First-principles data

We ran HSE06 on substitutional calcium on the aluminum site neighboring an oxygen vacancy in α-aluminum(III) oxide (charge 0, spin 1/2, about C1 symmetry, nucleus: Al with 5 O at 1.83 to 1.96 Å, with the most spin) (remark: the isotropic part lacks core polarization) and found that its ²⁷Al principal hyperfine constant A_ii (smallest in magnitude) is 222 MHz, its principal ²⁷Al hyperfine coupling of second-largest magnitude is 222 MHz and its principal ²⁷Al hyperfine coupling of largest magnitude is 279 MHz.

When substitutional boron on the aluminum site neighboring substitutional beryllium on the aluminum site in wurtzite aluminium nitride (space group No. 186) (charge 0, spin 1/2, about C1 symmetry, nucleus: Al with 4 N at 1.86 to 1.96 Å, 1.96 Å from the atom with the most spin) is calculated with HSE06 (remark: the isotropic part lacks core polarization), the ²⁷Al principal hyperfine constant A_ii (smallest in magnitude) is -21.8 MHz, the principal ²⁷Al hyperfine coupling of second-largest magnitude is -24.5 MHz and the principal ²⁷Al hyperfine coupling of largest magnitude is -25.2 MHz.

When substitutional aluminum on the hafnium site neighboring substitutional niobium on the hafnium site in monoclinic hafnium(IV) oxide (space group No. 14) (charge -1, spin 1/2, about C1 symmetry, nucleus: Al with 6 O at 1.85 to 2.11 Å, part of the defect, 3.77 Å from the atom with the most spin) is calculated with HSE06 (remark: the isotropic part lacks core polarization), the ²⁷Al principal hyperfine constant A_ii (smallest in magnitude) is 2.40 MHz, the principal ²⁷Al hyperfine coupling of second-largest magnitude is 2.46 MHz and the principal ²⁷Al hyperfine coupling of largest magnitude is 3.91 MHz.

We ran HSE06 on substitutional aluminum on the zirconium site neighboring substitutional lanthanum on the zirconium site in hafnium zirconate (HfZrO4) (space group No. 7) (polar orthorhombic phase, Hf and Zr in alternate (001) planes, charge -1, spin 1/2, about C1 symmetry, nucleus: Al with 4 O at 1.82 to 1.87 Å, part of the defect, 2.82 Å from the atom with the most spin) (remark: this charge is never the stable one; the isotropic part lacks core polarization) and found that its ²⁷Al principal hyperfine constant A_ii (smallest in magnitude) is -10.3 MHz, its principal ²⁷Al hyperfine coupling of second-largest magnitude is -12.5 MHz and its principal ²⁷Al hyperfine coupling of largest magnitude is -12.8 MHz.

When substitutional aluminum on the yttrium site neighboring substitutional aluminum on the yttrium site in cubic yttrium sesquioxide (charge -1, spin 1/2, on the Y site with 6 O at a mean 2.28 Å and the Y site with 6 O at a mean 2.28 Å, about C1 symmetry, nucleus: Al with 4 O at 1.81 to 1.89 Å, part of the defect, 6.27 Å from the atom with the most spin) is calculated with HSE06 (remark: the isotropic part lacks core polarization), the ²⁷Al principal hyperfine constant A_ii (smallest in magnitude) is 0.33 MHz, the principal ²⁷Al hyperfine coupling of second-largest magnitude is 0.34 MHz and the principal ²⁷Al hyperfine coupling of largest magnitude is 0.50 MHz.

When Al on Mg's site next to Ti on Mg's site in MgO (space group Fm-3m) (charge 0, spin 3/2, about C2v symmetry, nucleus: Al with 6 O at 1.91 to 1.99 Å, part of the defect, 3.0 Å from the atom with the most spin) is calculated with HSE06 (remark: the isotropic part lacks core polarization), the ²⁷Al principal hyperfine constant A_ii (smallest in magnitude) is 21.7 MHz, the principal ²⁷Al hyperfine coupling of second-largest magnitude is 21.9 MHz and the principal ²⁷Al hyperfine coupling of largest magnitude is 23.5 MHz.